Task: estimate the LDA result for Cu2MgS4Si (I-42m, tetragonal).
Answer: C13 74.62 GPa, C33 105.9 GPa, C44 40.14 GPa, Hill-averaged Poisson ratio 0.351, polycrystalline longitudinal elastic wave velocity v_l 6.019 km s⁻¹ and transverse wave speed c_T in a polycrystalline solid 2.886 km s⁻¹

Task: estimate the r2SCAN result for CsF5Pb2 (I4/mmm, tetragonal) (under uniaxial strain of +0.8% in the [100] direction) (remark: without LO-TO splitting).
Answer: highest phonon wavenumber at q = 0 (without LO–TO splitting) 310 cm^-1

Q: What does SG4 give for Cu3Au-type HfPt3?
A: The electronic density of states near the Fermi level (within about 0.2 eV) is 0.057 states/eV per atom.

Q: What does PET-OMAD-S (machine-learned potential) give for Hg2Al (P21/m) (remark: without LO-TO splitting)?
A: The highest phonon wavenumber at q = 0 (without LO–TO splitting) is 232 cm^-1.

Task: estimate the r2SCAN result for tetragonal AgGaS2 ((110) biaxial strain, ε = +3%).
Answer: energy relative to the unstrained structure 12.61 meV per atom and average in-plane stress (tensile positive) 3.092 GPa

Q: What does PET-MAD-S 1.6+D3(BJ) (machine-learned potential) give for FrS2Y (P63/mmc, hexagonal)?
A: The ΔE_f is -2.2 eV per atom.

Q: What does PBEsol give for Ge2LaNi2Ti (P-3m1, trigonal)?
A: The C33 is 174.7 GPa, the C44 is 61.01 GPa, the free-carrier plasma energy averaged over all directions is 3.332 eV, the ω_p (basal plane) is 3.279 eV, the bare c-axis plasma frequency ω_p,c is 3.437 eV and the directionally averaged resistivity–mean free path product is 16.59 10⁻¹⁶ Ω m².

Q: What does HSE06+D3(BJ) give for ZrTiSe4 (P2/m) (-3% uniaxial strain along [010])?
A: The calculated bandgap is 0.0 eV.

Task: estimate the HSE06 result for C2CsCu (P42/mmc, tetragonal) (under uniaxial strain of +0.75% in the [110] direction).
Answer: calculated bandgap 2.9 eV

Task: estimate the PBE0 result for GaInN3Sc (P3m1, trigonal) (under uniaxial strain of -0.75% in the [0001] direction).
Answer: calculated minimum direct energy gap 3.640 eV

Q: What does DD-r2SCANH+SOC give for LiRhS2 (P-3m1, trigonal) (shear strain of +1.5% between the [0001] and [1-100] directions)?
A: The calculated bandgap is 1.7 eV.

Task: estimate the HSE06 result for Br2Cl2CsInRb2 (P2/m, monoclinic).
Answer: calculated bandgap 4.3 eV

Q: What does PET-OMat-S (machine-learned potential) give for N4WZn3 (I-42m, tetragonal)?
A: The volume is 13 Å³ per atom.

Task: estimate the r2SCAN+rVV10 result for NiPdSnTi (F-43m, cubic).
Answer: electronic density of states near the Fermi level (within about 0.2 eV) 0.596 states/eV per atom and Fermi velocity averaged over the Fermi surface 3.488 10⁵ m/s

Task: estimate the r2SCAN result for LaNiSc2 (P4/mmm, tetragonal).
Answer: electronic density of states near the Fermi level (within about 0.2 eV) 1.067 states/eV per atom, Fermi velocity averaged over the Fermi surface 3.332 10⁵ m/s, free-carrier plasma energy averaged over all directions 4.541 eV, ω_p (basal plane) 5.146 eV, bare c-axis plasma frequency ω_p,c 2.984 eV and directionally averaged resistivity–mean free path product 10.11 10⁻¹⁶ Ω m²

Task: estimate the r2SCAN+SOC result for AsGa2In3N4 (R3m, rhombohedral).
Answer: volume 16 Å³ per atom

Task: estimate the HSE06 result for Zn2Be3Te5 (I-4m2).
Answer: calculated minimum direct energy gap 2.679 eV

Q: What does r2SCAN give for Lu6O12W (R-3, rhombohedral)?
A: The ΔE_f is -3.6 eV per atom.

Q: What does r2SCAN give for Pb3SnTe4 (C2/m)?
A: The volume is 34 Å³ per atom.

Task: estimate the HSE03 result for CdInRh2 (P4/mmm, tetragonal).
Answer: electronic density of states near the Fermi level (within about 0.2 eV) 0.313 states/eV per atom and Fermi velocity averaged over the Fermi surface 6.559 10⁵ m/s

Q: What does r2SCAN+D3(BJ)-ATM give for MoZr5 (C2/m, monoclinic)?
A: The electronic density of states near the Fermi level (within about 0.2 eV) is 1.210 states/eV per atom.

Q: What does r2SCAN give for Ag2CaGa2Sr (P-3m1, trigonal)?
A: The electronic density of states near the Fermi level (within about 0.2 eV) is 0.616 states/eV per atom.

Q: What does MEAM (force field) give for MoPt4 (I4/m, tetragonal) (+1% (001) biaxial strain, out-of-plane dimension fixed)?
A: The lowest q = 0 optical phonon frequency ν_opt (minus sign if imaginary) is 97.03 cm^-1.

Q: What does PBEsol+SOC give for AlMoV4 (P4/mmm, tetragonal) (pressurized to 2 GPa)?
A: The electronic density of states near the Fermi level (within about 0.2 eV) is 0.811 states/eV per atom.